Compound; Case; Theory; Remark; Absorption energy (O taken from gaseous H2O minus H2, negative if exothermic) [eV]; Energy relative to O on the surface [eV]
O at a subsurface interstitial site of Ta(110); 1.6 × 10¹⁴ O atoms/cm², most stable position down to a depth of 2.15 Å; BEEF-vdW on rescaled rev-vdW-DF2 geometries; the same calculation in rev-vdW-DF2 missed its lab check on pure metals; -0.58; 2.04